Computed values

Crystal; Space group; Theory; Remark; Result
Bi14Mo5O36; No. 5; DFT-r2SCAN; signs depend on the cell's orientation; "d34 coefficient -2.4 pC/N; d36 coefficient -0.8 pC/N"
TlYTe2; R-3m; r2SCAN+rVV10; -; "root-mean-square displacement of Tl along one axis at 298 K 0.151 angstrom; root-mean-square displacement of Y along one axis at 298 K 0.101 angstrom; root-mean-square displacement of Te along one axis at 298 K 0.102 angstrom"